Computed values

GGA-PBEsol run on Na6S5O (P31m, no. 157), +1.2% (0001) biaxial strain finished: volume per atom = 21.2 Å³/atom